Calculated properties

According to r2SCAN0, K2SiH6 (Fm-3m) has a computed band-gap energy of 4.11 eV.

At the HSE06 level, SrLaZnIn (#216) shows a computed band-gap energy of 0.00 eV.

According to HSE06, Ta5NbN10 (#38) has a computed band-gap energy of 2.17 eV.

According to PBEsol, A15 V3Ge (#223) (+3.6% shear strain between [001] and [110]) has a computed band-gap energy of 0.00 eV. Experiment gives unstrained V3Ge (A15, Pm-3n) a band gap of 0 eV (a metal, no gap).